DFT results

formula	symmetry	functional	remark	enthalpy of formation [eV/atom]	experiment
Sn3HfS7Se	P3m1	HSE06	doubtful: it includes the strain energy of another functional's geometry	-0.75	-
Al3InSi2S2	C2	PET-MAD-S 1.6 (machine-learned potential)	-	-0.39	-
MgLa	P4/nmm	LDA	-	-0.02	MgLa (β-brass type, Pm-3m): formation enthalpy -24.3 kJ/mol, or -0.126 eV/atom (292 K)
In4B3Sb3As4	R3m	r²SCAN	-	0.23	-
Ba4TeO3	Pm-3m	r²SCAN	-	-2.08	-
InGaNSb	Pmn21	r²SCAN	-	-0.12	-
YScS3	R3c	LDA	-	-2.12	-
Cd3Se2Te	P3m1	r²SCAN	-	-0.68	-
CaPb2SbBr2Cl	P4/mmm	r²SCAN	-	-1.16	-
Ga3Al2P4Bi	R3m	HSE06	-	-0.42	-
SnAl2Fe3	P-3m1	PET-OMat-S (machine-learned potential)	-	-0.11	-
SnAg2Te3	Imm2	LDA	doubtful: it includes the strain energy of another functional's geometry	-0.04	-
ZrTi2AgN	P4/mmm	r²SCAN	-	-0.85	-
ZnCuNiLu	R3m	PET-OMat-S (machine-learned potential)	-	-0.33	-
PtS6F2	C2/m	optB88-vdW	-	-0.63	-
Al3AuAgSr	P6_3/mmc	PBEsol	-	-0.44	-
Au2CsF3	Immm	PET-MAD-S 1.6 (machine-learned potential)	-	-1.26	-
MgCuAgSc	F-43m	RPA@r2SCAN	-	-0.20	-
Tl2Ca2SrAs4	C2/m	LDA	doubtful: it includes the strain energy of another functional's geometry	-0.64	-
Pd5InAs	P4/mmm	r²SCAN	-	-0.54	-
Ge4S2SeTe	R3m	LDA	doubtful: it includes the strain energy of another functional's geometry	-0.24	-
InScCO	R-3m	MACE-MPA-0 (machine-learned potential)	-	-1.09	-
ScIrNiIn	F-43m	TPSS	-	-0.53	-
Ga3Al2Bi3Sb2	C2	HSE06	-	-0.12	-
NiYSi	P4/nmm	PBEsol	-	-0.85	-
TaWMo4	Cmmm	r²SCAN	-	-0.10	-
Al3Ga2InP6	P3m1	vdW-DF3-opt2	-	-0.47	-
ordered SnS1.5Te0.5	Pm	HSE06+D3(BJ)	-	-0.45	-
AuRb2I	R-3m	PBEsol	-	-0.83	-
Pd2Na	Fd-3m	r²SCAN	-	-0.18	-
AgIn3La2S8	Imm2	LDA	doubtful: it includes the strain energy of another functional's geometry	-1.06	-
CuLaO3	Ama2	PBEsol	-	-2.08	-